DFT results

pristine Mo(110) after an uptake of 1.2 F atoms nm⁻², recoil ejection of Mo from the surface, surface-normal outward recoil, Er = 8.21 eV, Mo with 10 Mo-Mo / 1 Mo-F bonds to the surface, 1.48 Å below the topmost atom, lateral cell 0.84 nm², 0 K, one trajectory
functional: r2SCAN molecular dynamics
restoring force on Mo at 137.67 fs: 1.00 eV/Å
restoring force on Mo at 176.9 fs: 0.57 eV/Å
restoring force on Mo at 225.93 fs: 0.30 eV/Å